DFT results

B6PBi3Sb2 (No. 156) by PET-OMat-S (machine-learned potential) (remark: without LO-TO splitting) -> highest zone-center phonon 723 cm⁻¹
CsNaCd2P2 (No. 99) by mTASK -> hole mass (harmonic mean over directions) 0.600 m_e
In6TeSe2S3 (No. 156) by MACE-MPA-0+D3(BJ) (machine-learned potential) -> elastic constant C44 7.43 GPa, Poisson's ratio (Hill average) 0.277
NaCl-type caesium hydride by WC -> bulk modulus 11 GPa; vs measured: bulk modulus = 8 GPa (NaCl structure)
Zr4FeNiSb2 (No. 6) by N12 -> density of states within about 0.2 eV of the Fermi level 0.813 states/eV per atom
Pb5SnS3Te3 (No. 156) by DFT-HSE06 -> calculated band gap 0.72 eV
Pd2CuIn (P4/mmm), +1% biaxial strain in the (110) plane by DFT-PBEsol -> density of states within about 0.2 eV of the Fermi level 0.214 states/eV per atom, energy relative to the unstrained cell 2.468 meV/atom, mean in-plane stress, positive in tension 2.554 GPa
Mg2Sn3O8 (No. 12), in the Mg2Ru3O8 lattice by DFT-HSE06 -> calculated band gap 4.95 eV
FeB-type manganese monoboride (No. 62), uniaxially strained by +1.5% along [010], zero transverse strain by optPBE-vdW -> density of states within about 0.2 eV of the Fermi level 0.585 states/eV per atom, spin polarisation near the Fermi level 30.18 %, largest spin moment on one atom 1.841 μB
Sr2RuCuZn6 (No. 12), biaxially strained by +1% in the (001) plane by PET-OMat-S (machine-learned potential) -> energy relative to the unstrained cell 0.735 meV/atom, mean in-plane stress, positive in tension 0.554 GPa
BaSrMnZn2As2O2 (No. 107), biaxially strained by -0.5% in the (001) plane by BEEF-vdW -> magnetic moment 0.53 μB per atom
LiOsBr6 (No. 166), 1 GPa by GAM -> magnetic moment 0.37 μB per atom
Sr2HfSnS6 (No. 99) by DFT-PBEsol -> volume 25.8 Å³ per atom
ZrMnRh2 (P4/mmm) by DFT-PBEsol -> density of states within about 0.4 eV of the Fermi level 0.555 states/eV per atom, largest spin moment on one atom 3.478 μB
AlGaSSe2 (No. 25) by optB88-vdW (remark: doubtful: it includes the strain energy of another functional's geometry) -> formation energy -0.80 eV per atom
InScCl6 (No. 5) by DFT-r2SCAN (remark: doubtful: it includes the strain energy of another functional's geometry) -> formation energy -1.89 eV per atom
Ca2AgCuS2F2 (No. 115) by DFT-PBEsol -> extinction coefficient at 193 nm 1.309
CuNb (No. 221), in the CuHf lattice by DFT-PBEsol -> bulk modulus 117 GPa
Hf3Nb3Ru4Ir2 (P4/mmm) by r²SCAN-L (remark: doubtful: it includes the strain energy of another functional's geometry) -> formation energy -0.52 eV per atom
InGa7Te2Se6 (No. 156), 2 GPa by PET-OMAD-S+D3(BJ) (machine-learned potential) -> volume 23.5 Å³ per atom
Cd2CoSn (No. 194) by DFT-r2SCAN -> volume 18.8 Å³ per atom
Mo3MnAl2C2 (No. 156) by BEEF-vdW (remark: doubtful: it includes the strain energy of another functional's geometry) -> formation energy -0.19 eV per atom
TiVMn4 (No. 164) by DFT-PBEsol -> formation energy -0.24 eV per atom
Na2InGaTe4 (No. 38) by sX-LDA -> electron effective mass 0.15 electron masses